DFT results

Calculations on KAgZnS2 (I-4m2) with r²SCAN yield an E_form of -0.78 eV/atom.

With r²SCAN, we obtain for orthorhombic GaNaS2 (Pna21, #33) an E_form of -1.12 eV/atom.

Calculations on monoclinic AgGaSe4Si (Pc, #7) with r²SCAN yield an E_form of -0.52 eV/atom.

With r²SCAN, we obtain for tetragonal BLiO4Si (I-4, #82) an E_form of -2.77 eV/atom.

Calculations on Tm4Pt17Al3 (Cm) with r²SCAN yield an E_form of -1.07 eV/atom.

With r²SCAN, we obtain for cubic B24Ba3Th (Im-3m, #229) an E_form of -0.51 eV/atom.

With HSE, we obtain for tetragonal Cu2Li2S4Ti (I-42m, #121) an E_form of -1.15 eV/atom.

With r²SCAN+D4, we obtain for orthorhombic AlCNO2 (Pmmn, #59) an E_form of -0.99 eV/atom.

Calculations on Nd2Ti2O5S2 (I4/mmm) with HSE yield an E_form of -3.05 eV/atom.

With r²SCAN+rVV10, we obtain for Ag2TeBr6 (P-31m) an E_form of -0.41 eV/atom.

When H2O (ice, P63/mmc) is measured, the formation enthalpy is -292.05 kJ/mol (298 K). Calculations on tetragonal H2O (I41/amd, #141) with r²SCAN+rVV10 yield an E_form of -1.06 eV/atom.

With r²SCAN, we obtain for orthorhombic B2CrV (Amm2, #38) an E_form of -0.67 eV/atom.